Simulation summary

Compound & Space group & Case & Method & Remark & Result \\
\hline
Fr-Pb-Bi compound FrPbBi & Imm2, #44 & - & r2SCAN meta-GGA & - & calculated band gap 0.67 eV \\
CHfMoN & P31m, #157 & Cr_{Mo} (6-fold site), Cr doping level: 11.1% & DFT (PBEsol) & - & density of states within about 0.4 eV of the Fermi level 0.442 states/eV per atom \\
Ba2SrAg2 & P4/mbm & neutral Ba-on-Sr antisite, 30-atom cell, from the pure elements & optB88-vdW & doubtful: it includes the strain energy of another functional's geometry & formation energy 0.07 eV \\
Cl2GeY2 & - & Cl_{Ge} (q = 0) in a sheet, 45-atom supercell, referenced to the pure elements & r2SCAN meta-GGA & - & formation energy -1.10 eV \\
ordered Rb0.8K0.2H & R-3m, #166 & - & SOGGA11 & - & calculated widest gap near the Fermi level 3.896 eV; calculated gap between filled and empty levels 3.896 eV \\
AgZn7Ga4 & P-3m1 & - & OFR2 & - & density of states within about 0.4 eV of the Fermi level 0.306 states/eV per atom \\
Ta-Nb compound Ta5Nb4 & Fmmm, #69 & - & HSE06 hybrid DFT & - & density of states within about 0.4 eV of the Fermi level 1.083 states/eV per atom \\
barium diselenite & C2/c, #15 & - & r2SCAN+D3(BJ) & - & formation energy -1.58 eV/atom \\
calcium vanadium fluoride CaVF4 & I4_1md, #109 & O_{F} (next to 1 Ca and 2 V), 1-in-16 replacement & HSE06 hybrid DFT & - & calculated widest gap near the Fermi level 1.546 eV; calculated gap between filled and empty levels 1.546 eV; net spin moment of the cell 11 μB; largest spin moment on one atom 2.432 μB \\
Al6C3N2 & R-3m, #166 & P_{C} (4-fold site), 1-in-12 replacement & GAM & - & substitution energy 0.56 eV \\
AsGa6N3P2 & C222, #21 & - & DFT (PBEsol) & - & bulk modulus 118 GPa \\
Fe-Al compound Fe5Al6 & Immm, #71 & (001) face, d_slab = 11.8 Å & DFT (PBEsol) & - & work function 4.65 eV \\